DFT results

TaVMo (space group Imma) by r2SCAN -> average DOS within approximately ±0.4 eV of the Fermi level 0.503 states/eV per atom, TaV₂–TaMo₂ mixing energy (Fd3̄m endmembers as reference) -110.7 meV atom⁻¹
ZrTi6Sn4 (space group R-3m) by OFR2 -> average DOS within approximately ±0.4 eV of the Fermi level 1.026 states/eV per atom
orthorhombic lanthanum cuprate, In_{Cu}, substituted fraction x = 1/4 by HISS -> average DOS within approximately ±0.4 eV of the Fermi level 0.058 states/eV per atom
VGa₂Al₈ (space group P1̄), Zn_{Ga}, substituted fraction x = 1/6 by r2SCAN -> average DOS within approximately ±0.4 eV of the Fermi level 0.396 states/eV per atom
WMoSn (space group I4/mmm) by OFR2 -> average DOS within approximately ±0.4 eV of the Fermi level 0.387 states/eV per atom
YZrSb (space group I4/mmm), Bi_{Sb}, substituted fraction x = 1/10 by r2SCAN -> average DOS within approximately ±0.4 eV of the Fermi level 0.910 states/eV per atom
Ti3CoAl8 (space group P2/m) by PBEsol -> average DOS within approximately ±0.4 eV of the Fermi level 0.486 states/eV per atom
Hf3Ge2 (space group P4/mbm), Ru substituting for Hf (6-fold site), 1 in 18 by HSE06 -> average DOS within approximately ±0.4 eV of the Fermi level 0.459 states/eV per atom
Mg₂TiIr₅B₂ (space group P4/mbm), C_{B}, substituted fraction x = 1/8 by PBEsol -> average DOS within approximately ±0.4 eV of the Fermi level 0.207 states/eV per atom
CaLa₂Zn₃ (space group P4/mmm), V_{Zn}× (next to 8 La), periodic cell with 24 atoms by r²SCAN+SOC -> average DOS within approximately ±0.4 eV of the Fermi level 0.834 states/eV per atom
La₃Pt₇Ag₂ (space group C2/m) by rev-vdW-DF2 -> average DOS within approximately ±0.4 eV of the Fermi level 0.562 states/eV per atom
La4CoCl5 (space group C2/m), neutral Cl interstitial, 30-atom cell by PBEsol -> average DOS within approximately ±0.4 eV of the Fermi level 0.410 states/eV per atom